Relaxed structures from a DFT study of Au on Ga's site at the As core of the perfect 60° dislocation in GaAs (F-43m)

They can include metastable forms and reference structures, such as a clean host or a free molecule. Learned potentials proposed many of the starting structures, and made any amorphous part.

The defect in the dipole's cell (As288AuGa287, charge -1, net moment 1 μB), relaxed in r2SCAN:
576
Lattice="18.9511 -19.7375 -0.8986 22.6495 19.7375 0.508 0 0 16.0337" pbc="T T T"
As 24.821 -0.433 -0.222
As 23.013 -3.708 0.02
Ga 18.33 -2.882 0.009
Ga 25.318 -2.87 0.021
Ga 23.18 -6.172 0.147
As 16.095 -3.758 0.097
As 20.665 -16.871 0.201
Ga 23.058 -16.047 0.179
As 23.203 -13.572 0.23
As 25.609 -10.27 0.236
Ga 20.933 -9.458 0.224
As 20.875 -6.996 0.169
As 27.958 -6.917 0.212
Ga 16.267 -6.197 0.23
As 30.335 -3.433 0.193
Ga 16.133 -16.041 0.265
As 16.283 -13.587 0.326
Ga 25.563 -12.763 0.251
Ga 18.59 -12.748 0.263
As 18.629 -10.291 0.269
Ga 27.955 -9.437 0.275
Ga 30.299 -5.99 0.276
Ga 14.072 -9.482 0.387
As 14.011 -7.061 0.394
Ga 11.65 -3.039 0.449
As 11.788 -10.291 0.512
Ga 32.875 -2.739 0.496
As 11.163 -0.679 0.477
Ga 9.474 -6.356 0.624
As 7.165 -7.053 0.725
As 9.461 -3.979 0.743
As 40.428 -0.444 0.659
As 33.503 -0.319 0.738
Ga 35.915 0.443 0.693
As 36.468 2.864 0.836
Ga 5.18 -2.86 0.857
As 5.743 -0.455 1.048
Ga 8.209 0.275 1.013
Ga 1.207 0.43 1.034
Ga 32.142 3.968 1.007
Ga 34.449 7.042 0.96
As 8.838 2.728 1.139
As 29.905 3.109 1.143
As 32.135 6.356 1.06
Ga 27.564 7.074 1.241
Ga 29.817 10.281 1.164
Ga 11.344 3.441 1.265
As 11.319 6.002 1.253
Ga 13.649 6.92 1.329
As 13.658 9.445 1.278
As 27.525 9.492 1.257
Ga 25.336 13.585 1.335
Ga 25.444 3.742 1.415
As 18.405 6.149 1.411
As 25.315 6.186 1.355
Ga 20.71 6.979 1.406
As 20.67 9.44 1.377
Ga 16 10.269 1.351
Ga 22.975 10.278 1.351
As 23.03 12.733 1.379
As 16.062 12.758 1.356
Ga 18.422 13.553 1.398
As 25.509 16.033 1.414
As 16.252 2.828 1.47
As 23.21 2.859 1.508
Ga 18.55 3.683 1.497
As 18.618 16.017 1.458
Ga 20.995 16.858 1.464
As 14.464 -0.551 1.575
Ga 16.682 0.38 1.695
Ga 23.616 0.42 1.739
As 21.361 -0.442 1.76
As 28.272 -0.357 1.778
As 19.518 -3.72 2.034
Ga 21.791 -2.882 1.994
As 26.602 -3.655 2.069
Ga 14.936 -2.934 2.091
Ga 28.947 -2.77 2.126
Ga 30.268 0.903 2.067
Ga 19.554 -16.032 2.213
Ga 22.051 -12.746 2.235
As 22.098 -10.276 2.229
Ga 24.426 -9.452 2.228
As 17.422 -7.018 2.234
As 24.388 -6.975 2.167
Ga 19.699 -6.175 2.165
Ga 26.715 -6.136 2.191
As 17.211 -16.889 2.255
As 19.719 -13.572 2.26
Ga 15.189 -12.734 2.344
As 29.119 -10.318 2.298
Ga 17.488 -9.464 2.278
As 31.475 -6.887 2.311
As 15.204 -10.3 2.376
Ga 12.877 -6.28 2.426
As 12.761 -3.874 2.422
Ga 10.643 -9.522 2.54
Ga 33.852 -6.124 2.455
As 34.012 -3.639 2.506
As 10.615 -7.125 2.598
Ga 36.449 -2.865 2.569
As 36.97 -0.435 2.685
Ga 39.356 0.416 2.672
Ga 6.08 -6.203 2.752
As 6.167 -3.773 2.846
Ga 8.475 -3.087 2.796
Ga 32.57 0.729 2.784
Ga 35.469 3.786 2.86
As 35.546 6.207 2.942
As 2.279 -0.423 3.033
Ga 4.67 0.424 3.04
As 33.176 3.083 2.979
As 9.074 -0.722 3.108
As 5.22 2.855 3.096
Ga 7.67 3.612 3.125
Ga 31 7.114 3.088
As 30.968 9.513 3.145
Ga 28.762 3.903 3.165
As 7.765 6.11 3.162
As 28.721 6.309 3.227
Ga 10.142 6.886 3.234
As 12.663 2.695 3.311
As 24.115 9.454 3.348
Ga 12.487 10.317 3.261
Ga 26.397 10.306 3.278
As 26.43 12.74 3.325
Ga 13.14 0.22 3.447
As 26.598 2.913 3.424
Ga 14.98 3.625 3.428
As 14.876 6.116 3.358
As 21.883 6.158 3.415
Ga 17.202 6.96 3.401
Ga 24.161 7.006 3.363
As 17.178 9.44 3.364
Ga 19.507 10.26 3.381
As 19.571 12.725 3.398
Ga 21.902 13.56 3.392
Ga 24.438 16.884 3.431
As 19.765 2.855 3.526
Ga 22.037 3.702 3.497
As 22.098 16.017 3.456
As 17.905 -0.451 3.744
Ga 20.16 0.409 3.728
Ga 27.041 0.498 3.73
As 24.821 -0.433 3.787
As 23.013 -3.707 4.028
Ga 18.338 -2.885 4.021
Ga 25.318 -2.87 4.029
As 16.104 -3.761 4.112
As 20.656 -16.868 4.212
Ga 23.04 -16.035 4.205
As 23.197 -13.565 4.242
As 25.608 -10.275 4.241
Ga 20.932 -9.459 4.232
As 20.875 -6.997 4.177
As 27.957 -6.92 4.219
Ga 16.272 -6.2 4.241
Ga 23.179 -6.17 4.154
As 30.334 -3.435 4.201
Ga 16.134 -16.041 4.273
As 16.283 -13.586 4.334
Ga 25.561 -12.769 4.259
Ga 18.589 -12.748 4.272
As 18.628 -10.291 4.277
Ga 27.954 -9.441 4.282
Ga 30.298 -5.993 4.284
Ga 14.076 -9.491 4.4
As 14.019 -7.072 4.41
Ga 11.648 -3.036 4.441
As 11.145 -0.662 4.443
As 11.791 -10.296 4.519
Ga 32.873 -2.74 4.503
Ga 9.478 -6.375 4.632
As 7.163 -7.054 4.731
As 40.428 -0.442 4.666
As 33.5 -0.319 4.745
Ga 35.912 0.444 4.698
As 9.469 -3.995 4.761
As 36.468 2.865 4.844
Ga 5.174 -2.862 4.874
Ga 1.206 0.433 5.042
Ga 32.142 3.966 5.015
Ga 34.451 7.037 4.968
As 5.705 -0.444 5.066
Ga 8.132 0.323 5.072
As 8.823 2.74 5.15
As 32.136 6.354 5.067
As 29.906 3.107 5.151
Ga 27.564 7.073 5.249
Ga 29.817 10.278 5.171
Ga 11.355 3.438 5.278
As 11.315 5.996 5.263
Ga 13.649 6.916 5.338
As 13.656 9.441 5.286
As 27.525 9.491 5.265
Ga 25.334 13.585 5.346
Ga 25.445 3.741 5.423
As 18.403 6.148 5.419
As 25.315 6.185 5.363
Ga 20.709 6.978 5.414
As 20.669 9.44 5.385
Ga 16 10.267 5.359
Ga 22.973 10.278 5.359
As 23.028 12.733 5.387
As 16.062 12.757 5.364
Ga 18.423 13.553 5.405
As 25.503 16.035 5.423
As 16.25 2.828 5.478
As 23.211 2.858 5.516
Ga 18.55 3.681 5.505
As 18.619 16.017 5.465
Ga 20.996 16.859 5.47
As 14.441 -0.55 5.585
Ga 16.67 0.378 5.697
Ga 23.619 0.42 5.749
As 21.365 -0.443 5.772
As 28.273 -0.357 5.786
As 19.522 -3.722 6.047
Ga 21.795 -2.884 6.005
As 26.603 -3.655 6.077
Ga 14.933 -2.934 6.098
Ga 28.947 -2.77 6.133
Ga 30.269 0.902 6.078
Ga 19.55 -16.03 6.227
Ga 22.049 -12.742 6.248
As 22.097 -10.273 6.239
Ga 24.424 -9.448 6.232
As 17.424 -7.019 6.245
As 24.388 -6.973 6.173
Ga 19.701 -6.177 6.175
Ga 26.715 -6.135 6.198
As 17.209 -16.889 6.264
As 19.717 -13.57 6.269
As 29.119 -10.319 6.306
Ga 17.489 -9.466 6.289
As 31.474 -6.888 6.318
Ga 15.19 -12.737 6.356
As 15.206 -10.304 6.389
Ga 12.874 -6.275 6.43
As 12.753 -3.864 6.424
Ga 10.645 -9.531 6.547
Ga 33.851 -6.125 6.463
As 34.011 -3.639 6.514
As 10.619 -7.136 6.605
Ga 36.448 -2.866 6.575
As 36.965 -0.435 6.69
Ga 39.348 0.417 6.675
Ga 6.076 -6.212 6.76
Ga 8.458 -3.104 6.807
Ga 32.572 0.729 6.794
As 6.154 -3.782 6.858
Ga 35.47 3.786 6.87
As 2.265 -0.421 7.045
As 33.176 3.084 6.988
As 35.546 6.207 6.953
As 9.03 -0.732 7.107
Ga 4.649 0.43 7.07
As 5.21 2.86 7.112
Ga 7.659 3.619 7.149
Ga 31 7.11 7.095
Ga 28.762 3.901 7.174
As 7.761 6.115 7.172
As 28.721 6.307 7.235
Ga 10.141 6.885 7.247
As 30.969 9.509 7.152
As 12.663 2.697 7.327
Ga 12.486 10.316 7.27
Ga 26.395 10.302 7.285
As 26.426 12.736 7.334
As 26.598 2.912 7.433
Ga 14.983 3.626 7.439
As 14.876 6.116 7.368
As 21.882 6.156 7.422
Ga 17.202 6.96 7.409
Ga 24.161 7.004 7.37
As 17.178 9.439 7.372
As 24.113 9.452 7.356
Ga 19.506 10.259 7.39
As 19.57 12.725 7.406
Ga 21.9 13.559 7.401
Ga 24.432 16.884 7.443
Ga 13.135 0.224 7.471
As 19.765 2.854 7.534
Ga 22.037 3.7 7.504
As 22.094 16.017 7.465
As 17.896 -0.451 7.748
Ga 20.154 0.407 7.734
Ga 27.042 0.497 7.739
As 24.823 -0.434 7.796
As 23.016 -3.709 8.039
Ga 18.334 -2.885 8.029
Ga 25.32 -2.871 8.038
As 16.099 -3.758 8.12
As 20.657 -16.869 8.223
Ga 23.047 -16.036 8.235
As 25.607 -10.261 8.245
Ga 20.934 -9.459 8.243
As 20.877 -6.997 8.187
As 27.958 -6.916 8.226
Ga 16.269 -6.198 8.25
Ga 23.181 -6.173 8.164
As 30.336 -3.432 8.209
Ga 16.133 -16.043 8.284
As 16.284 -13.588 8.345
As 23.198 -13.563 8.251
Ga 25.557 -12.75 8.266
Ga 18.59 -12.749 8.284
As 18.629 -10.292 8.288
Ga 27.955 -9.436 8.29
Ga 30.299 -5.989 8.291
Ga 14.074 -9.486 8.408
As 14.014 -7.065 8.417
Ga 11.634 -3.038 8.445
As 11.11 -0.664 8.425
As 11.788 -10.292 8.533
Ga 32.875 -2.739 8.512
Ga 9.478 -6.387 8.635
As 7.163 -7.064 8.736
As 40.411 -0.443 8.67
Ga 35.915 0.443 8.709
As 9.463 -4.01 8.764
As 33.503 -0.319 8.754
Ga 5.168 -2.865 8.892
As 36.468 2.864 8.854
Ga 1.179 0.435 9.049
Ga 32.142 3.968 9.025
Ga 34.45 7.041 8.979
As 5.69 -0.445 9.078
Ga 8.11 0.344 9.082
As 32.135 6.356 9.077
As 8.822 2.751 9.162
As 29.905 3.109 9.161
Ga 29.816 10.27 9.178
Ga 11.354 3.443 9.294
As 11.315 6.001 9.274
Ga 13.649 6.918 9.349
Ga 27.563 7.069 9.257
As 13.656 9.443 9.295
As 27.523 9.487 9.273
Ga 25.444 3.74 9.431
As 18.404 6.148 9.427
As 25.314 6.183 9.371
Ga 20.709 6.978 9.422
As 20.668 9.439 9.394
Ga 16 10.268 9.367
Ga 22.973 10.276 9.368
As 23.026 12.731 9.396
As 16.061 12.757 9.372
Ga 18.421 13.552 9.413
Ga 25.331 13.582 9.355
As 25.499 16.032 9.432
As 16.253 2.83 9.486
As 23.209 2.857 9.525
Ga 18.552 3.681 9.512
As 18.615 16.016 9.473
Ga 20.99 16.857 9.478
As 14.429 -0.544 9.599
Ga 16.662 0.379 9.703
As 21.362 -0.444 9.778
As 28.274 -0.357 9.796
Ga 23.616 0.419 9.756
Ga 21.793 -2.884 10.013
As 19.519 -3.721 10.054
As 26.604 -3.655 10.086
Ga 14.924 -2.931 10.105
Ga 28.948 -2.77 10.142
Ga 30.27 0.904 10.086
Ga 19.552 -16.034 10.238
As 22.099 -10.273 10.249
Ga 24.427 -9.452 10.246
As 24.39 -6.975 10.184
Ga 19.7 -6.176 10.184
Ga 26.716 -6.135 10.208
As 17.21 -16.89 10.275
As 19.721 -13.573 10.28
Ga 22.053 -12.742 10.26
As 29.122 -10.307 10.313
Ga 17.489 -9.465 10.297
As 17.423 -7.018 10.253
As 31.476 -6.881 10.326
Ga 15.189 -12.735 10.364
As 15.204 -10.301 10.396
Ga 12.867 -6.267 10.437
As 12.743 -3.856 10.432
Ga 33.854 -6.121 10.472
As 34.013 -3.637 10.523
Ga 10.641 -9.519 10.56
As 10.61 -7.122 10.624
Ga 36.45 -2.865 10.585
As 36.969 -0.435 10.702
Ga 39.354 0.415 10.692
Ga 6.077 -6.218 10.763
Ga 8.464 -3.099 10.812
Ga 32.572 0.729 10.803
As 6.159 -3.797 10.862
Ga 35.469 3.786 10.879
As 2.236 -0.427 11.04
As 33.176 3.084 10.997
As 35.545 6.208 10.961
As 9.039 -0.739 11.07
Ga 4.613 0.425 11.075
As 5.237 2.851 11.124
Ga 31 7.114 11.105
Ga 7.697 3.647 11.181
Ga 28.762 3.903 11.183
As 7.764 6.143 11.169
As 28.72 6.309 11.244
As 30.967 9.514 11.163
As 12.67 2.71 11.34
Ga 10.144 6.901 11.257
Ga 12.49 10.325 11.278
Ga 26.394 10.299 11.293
As 26.425 12.73 11.341
As 26.598 2.913 11.442
Ga 14.984 3.631 11.444
As 14.879 6.122 11.377
As 21.881 6.155 11.431
Ga 17.204 6.962 11.417
Ga 24.16 7.002 11.379
As 17.179 9.441 11.38
As 24.112 9.449 11.364
Ga 19.507 10.259 11.398
As 19.568 12.724 11.415
Ga 21.897 13.557 11.41
Ga 13.117 0.231 11.487
As 19.763 2.854 11.544
Ga 22.035 3.699 11.513
As 22.087 16.013 11.472
Ga 24.422 16.879 11.45
Ga 20.152 0.407 11.739
Ga 27.041 0.498 11.747
As 17.893 -0.45 11.753
As 24.822 -0.434 11.804
As 23.015 -3.709 12.046
Ga 18.33 -2.884 12.035
Ga 25.319 -2.87 12.047
As 16.095 -3.757 12.125
As 20.663 -16.872 12.231
Ga 23.053 -16.041 12.225
As 20.876 -6.996 12.195
As 27.959 -6.916 12.236
Ga 23.181 -6.172 12.173
As 30.336 -3.432 12.218
Ga 16.133 -16.042 12.292
As 23.205 -13.567 12.261
Ga 25.568 -12.762 12.28
Ga 18.59 -12.748 12.291
As 18.629 -10.291 12.295
As 25.61 -10.269 12.26
Ga 20.933 -9.458 12.251
Ga 27.956 -9.435 12.3
Ga 16.266 -6.197 12.256
Ga 30.3 -5.989 12.301
As 16.284 -13.587 12.353
Ga 14.072 -9.482 12.415
As 14.011 -7.061 12.423
Ga 11.617 -3.017 12.448
As 11.078 -0.645 12.425
As 11.788 -10.291 12.54
Ga 32.875 -2.739 12.521
As 7.162 -7.051 12.749
Ga 9.469 -6.35 12.654
As 40.425 -0.444 12.687
Ga 35.915 0.443 12.719
As 9.445 -3.971 12.799
As 33.502 -0.319 12.763
Ga 5.129 -2.921 12.892
As 36.467 2.864 12.863
As 5.623 -0.539 13.03
Au 7.847 0.531 12.973
Ga 32.142 3.968 13.033
Ga 34.449 7.042 12.987
Ga 1.202 0.429 13.068
As 8.906 2.802 13.147
As 32.135 6.356 13.086
As 29.905 3.109 13.169
Ga 29.816 10.282 13.19
Ga 11.36 3.488 13.295
As 11.337 6.033 13.28
Ga 27.563 7.074 13.266
As 13.665 9.459 13.303
As 27.524 9.493 13.282
Ga 25.444 3.742 13.44
As 18.402 6.147 13.436
As 25.315 6.186 13.38
Ga 13.659 6.94 13.357
Ga 20.707 6.975 13.431
As 20.665 9.435 13.403
Ga 16.006 10.276 13.376
Ga 22.968 10.269 13.377
As 23.017 12.72 13.405
As 16.065 12.763 13.381
Ga 18.425 13.556 13.423
Ga 25.32 13.562 13.363
As 25.471 16.002 13.439
As 16.247 2.832 13.496
As 23.209 2.858 13.533
Ga 18.547 3.68 13.522
As 18.619 16.019 13.483
Ga 20.995 16.859 13.49
As 14.433 -0.544 13.601
Ga 16.661 0.382 13.707
As 21.361 -0.443 13.784
As 28.273 -0.356 13.804
Ga 23.616 0.42 13.764
Ga 21.791 -2.883 14.02
As 19.517 -3.72 14.061
As 26.603 -3.655 14.095
Ga 14.92 -2.93 14.11
Ga 30.269 0.904 14.095
Ga 19.553 -16.034 14.242
As 24.389 -6.975 14.193
Ga 19.699 -6.175 14.191
Ga 26.716 -6.135 14.217
Ga 28.948 -2.769 14.151
As 17.211 -16.89 14.282
As 19.721 -13.572 14.286
Ga 22.053 -12.743 14.263
As 22.099 -10.274 14.257
As 29.122 -10.309 14.324
Ga 17.488 -9.464 14.304
Ga 24.427 -9.452 14.254
As 17.422 -7.018 14.259
As 31.476 -6.882 14.336
Ga 15.188 -12.734 14.371
As 15.204 -10.3 14.403
Ga 12.866 -6.26 14.443
As 12.737 -3.849 14.433
Ga 33.854 -6.121 14.481
As 34.013 -3.637 14.532
Ga 10.641 -9.517 14.566
As 10.61 -7.12 14.626
Ga 36.45 -2.865 14.595
As 36.97 -0.435 14.711
Ga 39.355 0.415 14.7
Ga 6.094 -6.183 14.78
Ga 8.495 -2.948 14.846
Ga 32.572 0.729 14.811
As 6.202 -3.754 14.869
Ga 35.469 3.786 14.887
As 9.198 -0.602 15.038
As 33.176 3.084 15.005
As 35.545 6.208 14.969
As 2.28 -0.431 15.06
Ga 4.69 0.408 15.065
As 5.252 2.842 15.11
Ga 7.715 3.62 15.136
Ga 30.999 7.115 15.113
Ga 28.762 3.903 15.191
As 7.771 6.123 15.193
As 30.967 9.515 15.171
As 12.663 2.7 15.338
As 28.72 6.31 15.252
Ga 10.146 6.899 15.262
Ga 12.49 10.324 15.287
Ga 26.401 10.312 15.303
As 26.598 2.913 15.45
As 14.879 6.119 15.384
As 21.883 6.158 15.44
Ga 17.202 6.962 15.427
Ga 24.162 7.007 15.388
As 17.179 9.441 15.389
As 24.118 9.456 15.373
Ga 19.507 10.259 15.407
As 19.569 12.724 15.424
As 26.441 12.747 15.35
Ga 21.899 13.557 15.42
Ga 13.129 0.215 15.499
Ga 14.975 3.626 15.458
Ga 22.036 3.702 15.522
As 22.092 16.014 15.484
Ga 24.43 16.88 15.462
As 19.764 2.855 15.552
Ga 20.153 0.408 15.747
As 17.895 -0.448 15.76
Ga 27.04 0.498 15.755
